Computed values

- Al8YCa3 [No. 156]: DFT-PBEsol formation enthalpy -0.37 eV per atom
- GaS [R3m]: r2SCAN+rVV10 formation enthalpy -0.82 eV per atom [measured: GaS (hexagonal, P63/mmc): formation enthalpy -209.2 kJ/mol (298 K)]
- Bi4S3O4 [No. 38]: SevenNet-l3i5 (machine-learned potential) formation enthalpy -0.87 eV per atom
- Al4PAsSb2 [No. 160]: DFT-PBEsol formation enthalpy -0.25 eV per atom